We ran PBEsol, from the optical spectrum on CoVB (Pnma, No. 62) (wavelength: 450, thickness: 10) and found that its plasma frequency of the Drude term is 3.46 eV. When SnCaI<sub>4</sub> (Pmm2, No. 25) is calculated with HSE06+D3, the magnetization M is 0.00 μB/atom. When ZnBa<sub>2</sub>Se<sub>3</sub> (Pnma, No. 62) is calculated with Pollmann-Büttner model on r2SCAN+rVV10, with the ions' screening, the E<sub>b</sub> (direct exciton, electronic + ionic screening) is 0.0610 eV and the radius of the direct exciton with lattice screening is 11.4 Å. We ran linear response in PBEsol on TiZrN<sub>2</sub> (R-3m, No. 166) and found that its λ<sub>ep</sub> is 0.70.